Computed values

compound, symmetry, case, method, result
Be2Ge2As3P, C2, (001) surface, DFT (r2SCAN), surface formation energy 1.0 J/m^2
LiMnC2O6, P-1, -, hybrid DFT (HSE06), calculated minimum direct band gap 3.12 eV
NaRb2AsF6, Fm-3m, -, hybrid DFT (HSE06), calculated minimum direct band gap 6.09 eV
Mn5Ir, Cmmm, (010) surface, DFT (r2SCAN), work function φ 4.2 eV
GaLiK2F6, Fm-3m, (210) surface plane, DFT (r2SCAN), surface formation energy 0.6 J/m^2
Sc2KF7, Cmmm, -, DFT (r2SCAN), volume 14 Å^3/atom
Ni4CaAs2, P4_2/mnm, "(201) surface plane, nonmagnetic calculation", DFT (r2SCAN), work function φ 4.0 eV
Pd7Fe5, C2/m, -, DFT (r2SCAN), density 10.13 g/cm^3; energy above the convex hull of competing phases 35 meV atom⁻¹; cohesive energy E_c 4.44 eV per atom; density of states at the Fermi level 0.63 per eV per atom
LiAl5S8, P-42m, -, "diffusion Monte Carlo on cohesion (with LDA's fixed nodes, against r2SCAN)", ΔE_coh (DMC − DFT) 0.05 eV per atom
C2Cl4F2, C2/m, -, rev-vdW-DF2, formation energy from the elements -0.7 eV per atom
CaLiN, Pnma, -, "diffusion Monte Carlo on cohesion (with LDA's fixed nodes, against r2SCAN)", ΔE_coh (DMC − DFT) -0.13 eV per atom
Ni3Fe7, C2/m, -, "PBEsol+DMFT at 600 K with a fixed double counting, paramagnetic", DMFT-calculated electronic gap of the paramagnet 0.0 eV; highest DMFT-calculated instantaneous local moment along the quantization axis 2.57 Bohr magnetons; largest long-lived local moment along one axis in paramagnetic DMFT 2.22 Bohr magnetons
Al4Ta2C5, R-3m, (0001) surface plane, DFT (r2SCAN), surface formation energy 1.1 J/m^2
YO2H2Cl, P2_1/m, -, r2SCAN+rVV10, magnetization M 0.0 μB per atom
NbNiAs, Pnma, -, r2SCAN+rVV10, formation energy from the elements -0.6 eV per atom
tripotassium hexafluorogallate, Fm-3m, -, DFT (r2SCAN), formation energy from the elements -3.0 eV per atom